Simulation summary

| crystal | space group | method | volume [Å³ per atom] |
|---|---|---|---|
| Zr5IrTe3 | C2/m | r²SCAN | 23.9 |
| Ba6ZrO8 | Fm-3m | r²SCAN | 20.9 |
| Rh3Bi4 | C2/m | r²SCAN | 23.2 |
| NaNi2Al2Ge2SbO12 | P-1 | r2SCAN+U | 12.1 |
| GdPaHf6O16 | P1 | r²SCAN | 12.1 |
| Rb4KAu2Br3 | P4/mmm | r2SCAN+rVV10 | 32.7 |
| ordered ScGa0.5Al0.5S3 | R3m | HSE06+D3 | 20.3 |
| MgGa2Te4 | R-3m | r2SCAN+rVV10 | 30.5 |
| K2TiSb2S6 | P-3 | r2SCAN+rVV10 | 25.6 |
| La2Au3Sn5 | Cmc21 | r²SCAN | 26.0 |
| ZnAl2SiN4 | Pc | r²SCAN | 10.3 |
| Hf8Cd2Al2N5 | P-3m1 | r²SCAN | 15.2 |